DFT results

formula & space group & case & theory & remark & result & measured \\
\hline
Al$_3$BiAsSb & #156 & Pb$_{Al}$ (next to 1 As and 3 Sb), site fraction 1/12 & TPSS & doubtful: it includes the strain energy of another functional's geometry & substitution energy E$_{sub}$ 1.45 eV & - \\
Zr8C7N & Fm-3m & - & DFT (PBE) & - & E$_{form}$ -1.05 eV per atom & - \\
hafnium titanate & #31 & Sb$_{Ti}$, site fraction 1/4 & DFT (PBEsol) & - & a-axis length 3.886 Å; length of lattice vector b 6.089 Å; length of lattice vector c 9.539 Å; average of the 5 shortest interatomic distances from the doping site 2.059 Å; change in average atomic volume 0.871 % & - \\
sodium titanium oxide NaTiO$_2$ & #160 & Zr$_{Ti}$, site fraction 1/7 & DFT (r2SCAN) & - & density of electronic states g(E) within roughly 0.4 eV on either side of the Fermi level 0.384 states/eV per atom & - \\
YSc3InN5 & I4mm & (110) surface, 4.6 Å film & DFT (LDA) & - & electron affinity (EA) 2.79 eV & - \\
LiBiSeTe & #31 & - & DFT (PBEsol) & - & volume per atom 26.8 Å³/atom & - \\
CsRbB$_2$C$_{14}$ & #8 & neutral B$_{i}$, 36-atom supercell, elemental reference states & revPBE & doubtful: it includes the strain energy of another functional's geometry & defect formation enthalpy ΔH$_f$ 5.60 eV & - \\
niobium molybdenum tungsten selenide NbMo$_2$WSe$_8$ & #25 & - & GFN1-xTB (tight binding) & - & density of electronic states g(E) within roughly 0.4 eV on either side of the Fermi level 0.319 states/eV per atom; Hill shear modulus 25.53 GPa; E$_{Hill}$ 65.32 GPa; maximum zone-centre vibrational frequency of the computational cell 298.2 cm^-1; NbMo$_3$Se$_8$–NbW$_3$Se$_8$ mixing energy (Pmm2 endmembers as reference) -9.211 meV/atom; ν$_{VRH}$ 0.279 & - \\
Mo$_2$S$_3$Te & #156 & Bi$_{Te}$, site fraction 1/4 & DFT (LDA) & doubtful: it includes the strain energy of another functional's geometry & substitution energy E$_{sub}$ 1.22 eV & - \\
Cd$_3$Hg$_3$Se$_2$Te$_4$ & #156 & neutral v$_{Hg}$ (site 2 of 3), 36-atom supercell, elemental reference states & SevenNet-0 (machine-learned potential) & - & defect formation enthalpy ΔH$_f$ 1.34 eV & - \\
PbZnO2 & P4/nmm & neutral O vacancy (next to 4 Pb), 32-atom cell, from the pure elements & vdW-DF-cx & doubtful: it includes the strain energy of another functional's geometry & defect formation enthalpy ΔH$_f$ 3.56 eV & - \\
rubidium oxide RbO & #71 & (010) slab, 11.9 Å thin film & DFT (PBE) & - & calculated bandgap energy 1.09 eV & - \\
(001) rock salt silver monochloride surface & #225 & 16.8 Å thin film & DFT (PBE) & doubtful & separation of the closest pair of atoms 2.746 Å & - \\
ScGa2N3 & P3m1 & neutral Ga vacancy (site 2 of 4), 48-atom cell, from the pure elements & PET-OMat-S (machine-learned potential) & - & defect formation enthalpy ΔH$_f$ 6.56 eV & - \\
magnesium zinc sulfide Mg$_2$Zn$_3$S$_5$ & #160 & (11$\bar{2}$0) slab, 3.9 Å thin film & DFT (PBEsol) & - & ionization energy 6.30 eV & - \\
(0001) hexagonal close-packed metallic silver surface & - & 11.8 Å thin film & vdW-DF-C09 & - & calculated bandgap energy 0.00 eV & bulk Ag (Fm-3m): band gap = 0 eV (a metal, no gap) \\